Calculations on a V_Ga-F_i pair in GaN (charge -1, spin 1/2, about C1 symmetry, nucleus: F with 1 N at 1.44 Å, part of the defect, 2.51 Å from the atom with the most spin) with r²SCAN on HSE06 geometries (remark: in a test radical the isotropic part was over 25% off the all-electron value) yield an isotropic ¹⁹F hyperfine coupling constant of 25.0 MHz and an anisotropic ¹⁹F hyperfine constant b (A∥ = a + 2b) of 46.8 MHz.
Calculations on the reaction O-[C8H11O2Si]* + HfCl4 → O-HfCl3* + [C8H11O2Si]Cl at a full inhibitor layer of trimethoxy(phenyl)silane (bound by SiPh(OMe)3 + H* → SiC8H11O2* + CH4O; 2.1 per nm²) on amorphous SiO2 with 4.1 OH/nm² (1.45 nm² supercell, gas pressure 10 Pa) with transition-state theory on HSE06-D3(BJ)//r²SCAN+rVV10 (remark: not checked against measurements; one patch of a glass that a learned potential made; the slab has a lower form; with estimated vibrations) yield a log10(r_net / s⁻¹) per site at 150 °C, competing reactions neglected of -18.4, a log10(r_net / s⁻¹) per site at 250 °C, competing reactions neglected of -13.5 and a log10(r_net / s⁻¹) per site at 350 °C, competing reactions neglected of -11.6.
With RPBE ΔSCF on r²SCAN+rVV10 geometries, we obtain for a Si atom (in Cl2HSi; bonded to H and 2 Cl, and to Ni of the surface) of reacted SiHCl3 (split into Cl2HSi (on Ni) and Cl (on Al and Ni)) on bare NiAl(110) (coverage 1.08 per nm²) (remark: not checked against measurements; other products may be lower) a vacuum-referenced Si 2p3/2 BE shift (WF of the adsorbate-free surface added) from Si coordinated to H and 3 Cl in SiHCl3 vapor of -3.74 eV.
With harmonic transition-state theory on rev-vdW-DF2, we obtain for I atom transfer from adsorbed SiFI2 to the Si-terminated (112) surface of tetragonal WSi2, leaving SiFI* (remark: this method missed its lab check on barriers; the surface itself rearranges) a log₁₀ of the forward rate constant k_f (s⁻¹) at 200 °C of 12.3, a log₁₀ of the forward rate constant k_f (s⁻¹) at 300 °C of 12.3, a log₁₀ of the forward rate constant k_f (s⁻¹) at 400 °C of 12.3 and a log10 of the site-normalized backward rate constant in s⁻¹ at unit coverages, 300 °C of 9.4.
Calculations on the adsorbed product of the step O-H* + Si(OEt)4 → O-Si(OEt)3* + EtOH on hydroxylated α-Al2O3 (0001) facet with bridge-bonded OH at a surface concentration of 15.3/nm² (coverage 0.73 × 10¹⁴ cm⁻²) with r²SCAN on r²SCAN+rVV10 geometries (remark: the product may have lower forms) yield a ΔE_vac (adsorbate-covered minus adsorbate-free surface) of -0.27 eV.
Calculations on layered hexagonal AlN co-doped with 4.17 cat% Mg and 4.17 cat% Ti, held flat (fully relaxed Al44Mg2Ti2N48 supercell, one special quasi-random structure) with LDA (remark: the same calculation in HSE06 missed its lab check) yield a theoretical band-gap energy (counting any defect levels) of 1.77 eV.
With ωB97M-V//PBE0-D3(BJ), we obtain for the gas-phase reaction Ti(NHMe)(NMe2)3 → TiH(NMe2)3 + HN=CH2 (remark: not checked against measurements) a ΔH(298 K) of reaction of 191.5 kJ/mol, a reaction Gibbs free energy at 298 K and 1 bar of 148 kJ/mol, a reaction Gibbs free energy at 500 K and 1 bar of 116 kJ/mol and a reaction Gibbs free energy at 700 K and 1 bar of 84 kJ/mol.
Calculations on Si_i in rutile MgF2 (P42/mnm, no. 136) with HSE06 yield a nearest-neighbour Si–F distance, charge state +4 of 1.67 Å, a nearest-neighbour Si–F distance, charge state +2 of 1.68 Å, a nearest-neighbour Si–F distance, charge state +1 of 1.81 Å, a nearest-neighbour Si–F distance, charge state 0 of 1.92 Å, a nearest-neighbour Si–F distance, charge state -2 of 2.11 Å and a nearest-neighbour Si–Mg distance, charge state -3 of 2.50 Å.
With r²SCAN + Landauer transport, we obtain for C at the Σ11 (113)[1-10] symmetric tilt grain boundary in fcc Ir (interstitial solute, N/A = 8.16 nm⁻²) (remark: this method missed its lab check on pure metals' clean boundaries) an added area-specific resistance vs. the undoped boundary of 0.385 fΩ m², a specific resistance of 0.671 fΩ m², an average reflection probability R of 57.8 % and a Landauer conductance divided by cross-sectional area of 0.8609 ×10¹⁵ S/m².
Calculations on the reaction Ta(N(CH3)2)(NH)* → Ta(N(CH3)2)N* + H* on N-terminated ε-TaN(10-11) with RPBE//rev-vdW-DF2 (remark: this method puts whole depositions too far uphill) yield a ΔE of reaction with adsorbates at infinite separation of -1.06 eV.
Calculations on interstitial C in α-Ga2O3 (R-3c) with G0W0@r²SCAN + r²SCAN relaxation energies (remark: a lower state may be missing; a charge may not be stable; the host's gap may be too narrow; not converged with the cell's size; not checked against measurements) yield a (−1/−2) charge transition level above the VBM of 4.80 eV.
Calculations on Sn_Se in As2Se3 (C2/m, no. 12) (at the 4i position with 3 As nearest neighbours at 2.64 Å on average) with r²SCAN+rVV10 with HSE06 band edges (remark: this method missed its lab check on levels) yield a zero-phonon line for hole capture in charge state -2 of 0.55 eV, a reorganization energy for hole capture by the q = -2 defect of 0.15 eV, an average vibrational quantum for hole capture by a center of charge -2 of 17 meV, a Huang–Rhys factor (lower bound) for hole capture in the -2 charge state of 9.2, a classical barrier height E_b for nonradiative h⁺ capture at q = -2 of 0.25 eV and an emission bandwidth at room temperature for hole capture by a center of charge -2 of 0.21 eV.
With r²SCAN+rVV10, we obtain for TiO2 (rutile phase, 8-f.u. supercell, 1 Ti replaced with Zr) (pseudomorphic (110) film on SnO2, Cm symmetry, referred to the ideal rutile axes with a ≤ b) (remark: not checked against measurements; functionals give different space groups; for one orientation of the dopants) an a of 4.616 Å, a unit-cell edge length b of 4.616 Å, a unit cell parameter c of 3.201 Å, a formula unit volume V_fu of 34.02 Å3 and a largest cell-angle deviation Δθ_max from 90° of 4.0 degrees.
With r²SCAN + spin-orbit coupling, we obtain for NiAs-type CuSn (P63/mmc) (r2SCAN structure) a ⟨v_F⟩ of 12.6 ×10⁵ m/s.
Calculations on the reaction MoCl5 → MoCl4* + Cl* at a full inhibitor layer of acetic acid (bound by AcOH + OH* → C2H3O2* + H2O; 4.5 per nm²) on hydroxylated m-ZrO2(-111), bridging OH coverage 4.5 nm⁻² (1.33 nm² supercell, gas pressure 10 Pa) with transition-state theory on r²SCAN+rVV10 (remark: not checked against measurements; a higher saddle may lie on the way; an unconfirmed saddle; other bonds change too; with estimated vibrations) yield an Arrhenius activation energy referenced to the adsorbed state at 400 °C of 0.92 eV, a log10(ν / s⁻¹) of the reaction out of the adsorbed state at 400 °C of 10.6, a log10(k/s⁻¹) from the adsorbed state at 400 °C of 3.7 and a log10 of the forward rate per site in s⁻¹ at 400 °C, ignoring the reverse reaction of -4.6.
With scalar-relativistic r²SCAN, we obtain for an isolated pair of neutral As and I atoms (lowest electronic state found, spin-unrestricted) a ⟨S²⟩ value at R = 2.2 Å of 2.01 and a ⟨S²⟩ value at R = 2.4 Å of 2.01.
With HSE06-D3(BJ)//r²SCAN+rVV10, we obtain for the reaction NH2* + CF3COOH → O2CCF3* + NH3 on amorphous Si3N4 with 4.3 NH2 and 4.3 NH per 100 Å² of surface (cell footprint 1.16 nm²) (remark: not checked against measurements; its edge-sharing tetrahedra may be unusually reactive; one patch of a glass that a learned potential made; the slab has a lower form) an adsorbed-product state energy with respect to the isolated reactants of -1.26 eV, a net reaction energy with reactants and products at infinite separation of -0.74 eV and a ΔE_des (gaseous product) of 0.51 eV.
Calculations on NbGa3 (I4/mmm) with PBEsol + Boltzmann transport with electron-phonon scattering (remark: the same calculation in r2SCAN missed its lab check on Hall coefficients for a constant mean free path) yield a weak-field ordinary Hall coefficient at 295 K with the magnetic field along the a axis of -16.5 ×10⁻¹⁰ m³/C, a low-field ordinary Hall coefficient R_H at 295 K for B ∥ c of 72.1 ×10⁻¹⁰ m³/C, an orientationally averaged weak-field ordinary Hall coefficient at 295 K of 13.1 ×10⁻¹⁰ m³/C and a μ_Hall (295 K, e-ph scattering only, from direction-averaged quantities) of 55 cm² V⁻¹ s⁻¹.
Calculations on a Ga atom (bonded to 5 O; 3.54 Å from the defect) at interstitial H (charge +1; as a hydroxyl; nearest metals Ga at 2.3 Å, Ga at 2.5 Å, In at 3.2 Å, Ga at 3.4 Å and In at 3.5 Å) in amorphous InGaZnO4 cooled from the melt at 270 K/ps with r²SCAN (remark: such values missed their lab check; a learned potential made the glass; includes a lasting rearrangement of the glass) yield a ⁷¹Ga quadrupolar coupling constant C_Q of 18.4 MHz and a η (EFG) of 0.70.
Calculations on RP-phase Sr3Ti2O7 co-doped with 1 La at the Sr site and 1 Al at the Ti site per 2 f.u. (lowest arrangement found, stress-free, space group Amm2, the ideal Ruddlesden-Popper cell's axes a ≤ b, single domain at 0 K and fixed strain) with r²SCAN+rVV10 with PBEsol's Born charges and ε∞ (remark: this method missed its lab check; functionals disagree on whether it's polar) yield an orientationally averaged static dielectric constant of 48.2, a static dielectric constant along a of 57.7, a static dielectric constant along b of 57.7 and a static relative permittivity along the c axis of 29.3.
With r²SCAN, we obtain for an O atom (neighbours Zn at 1.95 Å (which has 4 O), In at 2.13 Å (4 O), In at 2.17 Å (5 O), In at 2.29 Å (5 O); 2.46 Å from the defect) at an O vacancy holding one H (charge +1; as H on metal; the missing O was bonded to 3 In; nearest metals In at 1.8 Å, In at 2.2 Å, In at 2.3 Å, In at 3.2 Å and In at 3.6 Å) in amorphous mixed oxide of indium, gallium and zinc in the atomic proportions 10:1:1 (remark: not checked against measurements; a learned potential made the glass; without the cell's charged background, about 0.2 eV higher per unit of positive charge; with the core hole its sign may differ) an O 1s binding energy shift without final-state effects, relative to the O average in the defect-free film of 0.55 eV and an initial-state O 1s core-level binding energy shift relative to the same atom in the defect-free structure of 0.49 eV.
With B2GP-PLYP-D3(BJ)//ωB97X-D3(BJ), we obtain for gaseous Mo(CO)2(PF3) (name: dicarbonyl(trifluorophosphine)molybdenum) (remark: not checked against measurements) a VIE of 8.60 eV, an AIE of 8.27 eV, a VEA of 1.35 eV, an EA_ad of 1.48 eV and an anion vertical detachment energy of 1.53 eV.
Calculations on a Zn atom (neighbours O at 1.90, 1.98, 1.99 and 2.09 Å; nearest metal Zn at 2.66 Å; 2.4 Å from the defect) at interstitial H (charge 0; as H on metal; nearest metals Zn at 1.7 Å, Zn at 1.8 Å, Zn at 2.4 Å, Zn at 2.7 Å and Zn at 3.4 Å) in a-Ga-Zn-O (cation ratio Ga:Zn = 1:5) with HSE06 on r²SCAN geometries (remark: a learned potential made the glass; the structure isn't a minimum in HSE06; the isotropic part lacks core polarization; this form is never the stable one in HSE06) yield a contact hyperfine coupling to the Zn-67 nucleus of -15.3 MHz, a ⁶⁷Zn hyperfine coupling A_xx (smallest-magnitude principal value) of -14.8 MHz, an intermediate-magnitude principal value of the ⁶⁷Zn hyperfine tensor of -15.4 MHz and a largest-magnitude principal value of the ⁶⁷Zn hyperfine tensor of -15.6 MHz.
Calculations on the formation of Sn(OH)3(OP(O)(OH)2) and Sn(OH)3(NH2) from Sn(OH)3(NHSn(OH)3) and H3PO4 in water (non-ionized species at 1 mol·L⁻¹ in pure water, solvent not modeled explicitly) with LC-ωPBE-D3(BJ)/SMD//B3LYP-D4 (remark: checked against only a few measurements) yield a free-energy change ΔG from reactants to products at 25 °C of -21.5 kJ/mol.